Computed values

compound & symmetry & method & result \\
\hline
NbCoRuSn & F$\bar{4}$3m, cubic & r2SCAN meta-GGA & Nb atomic magnetic moment μ(Nb) 0.12 Bohr magnetons; Co atomic magnetic moment μ(Co) 1.69 Bohr magnetons; Ru atomic magnetic moment μ(Ru) 0.26 Bohr magnetons \\
KMgPuCl$_{6}$ & P$\bar{3}$1c, trigonal & r2SCAN+U & Pu atomic magnetic moment μ(Pu) 4.72 Bohr magnetons \\
RbCuGaF$_{6}$ & C2, monoclinic & r2SCAN+U & Cu atomic magnetic moment μ(Cu) 0.81 Bohr magnetons \\
TiNi12Zn3 & P4/mmm & r2SCAN meta-GGA & Ti atomic magnetic moment μ(Ti) -0.15 Bohr magnetons \\
Mg$_{2}$FeIr$_{5}$Si$_{2}$ & P4/mbm, tetragonal & r2SCAN meta-GGA & Fe atomic magnetic moment μ(Fe) 3.41 Bohr magnetons \\
Cs$_{2}$LiNiF$_{6}$ & C2/m, monoclinic & r2SCAN+U & Ni atomic magnetic moment μ(Ni) 0.89 Bohr magnetons \\
Fe$_{5}$Si$_{3}$ & Im$\bar{3}$m, cubic & r2SCAN meta-GGA & Si atomic magnetic moment μ(Si) -0.04 Bohr magnetons \\
CeCl5Cs2 & Pnma & r2SCAN+U & Ce atomic magnetic moment μ(Ce) 0.99 Bohr magnetons \\
Fe$_{6}$Zn$_{2}$C & P4/mmm, tetragonal & r2SCAN meta-GGA & Zn atomic magnetic moment μ(Zn) -0.10 Bohr magnetons; C atomic magnetic moment μ(C) -0.18 Bohr magnetons \\
NiRh$_{4}$Ga$_{3}$ & Pmmm, orthorhombic & r2SCAN meta-GGA & Ni atomic magnetic moment μ(Ni) 1.04 Bohr magnetons \\
Yb$_{2}$Mn$_{2}$O$_{7}$ & Fd$\bar{3}$m, cubic & r2SCAN+U & Yb atomic magnetic moment μ(Yb) 0.92 Bohr magnetons; Mn atomic magnetic moment μ(Mn) 2.69 Bohr magnetons \\
KNpF$_{6}$ & R$\bar{3}$m, rhombohedral & r2SCAN+U & Np atomic magnetic moment μ(Np) 1.78 Bohr magnetons \\
Sc$_{2}$Ni$_{9}$In & R$\bar{3}$m, rhombohedral & r2SCAN meta-GGA & Sc atomic magnetic moment μ(Sc) -0.07 Bohr magnetons \\
Fe$_{2}$NiPt$_{9}$ & P4/mmm, tetragonal & r2SCAN meta-GGA & Fe atomic magnetic moment μ(Fe) 3.53 Bohr magnetons; Ni atomic magnetic moment μ(Ni) 0.86 Bohr magnetons \\
LaYCuZn & P4mm, tetragonal & r2SCAN meta-GGA & La atomic magnetic moment μ(La) 0.08 Bohr magnetons \\
MnAmSbO$_{6}$ & P$\bar{3}$1c, trigonal & r2SCAN+U & Mn atomic magnetic moment μ(Mn) 2.74 Bohr magnetons; Am atomic magnetic moment μ(Am) 5.41 Bohr magnetons; O atomic magnetic moment μ(O) -0.03 Bohr magnetons \\